{"formula": "Si(110)-Cl surface", "case": "neutral Al atom on Si's site, surface cell area 1.25 nm²", "xc": "HSE06-D3(BJ)//r²SCAN+rVV10", "remark": "r2SCAN+rVV10 missed its lab check; includes the strain of a crowded layer", "segregation energy from the sixth atomic layer to the top atomic layer, with that site's Cl gone to the gas as ½ Cl2 (negative if favourable) [eV]": 0.97}